Calculated properties

Ba₂AuN₂ (P1̄, #2), V_Ba⁰ center, relative to the pure elements, supercell of 30 atoms / rev-vdW-DF2 (remark: doubtful: it includes the strain energy of another functional's geometry) / defect formation energy 3.05 eV